DFT results

1. In2NP in #156, P3m1 order with 38% unlike pairs: r2SCAN meta-GGA energy per atom referenced to the P3m1-ordered phase with 25% unlike pairs 9.677 meV per atom
2. Ti2Si2MoC5 in P3m1, P3m1 order with 12% unlike pairs: BLYP (remark: doubtful: it includes the strain energy of another functional's geometry) energy per atom referenced to the P3m1-ordered phase with 25% unlike pairs 10.04 meV per atom